Calculated properties

Within HSE06, interstitial Ir in monoclinic HfO2 (P21/c) (net spin 1 μB at charge 0 and 0 μB at charge -1, in a metastable form at charge -1) (remark: one charge is never the lowest (negative U); the host also self-traps holes; such barriers missed their lab check, and real ones can be far lower) is found to have a non-radiative hole-capture barrier by Marcus theory, starting from charge state -1 of 1.36 eV.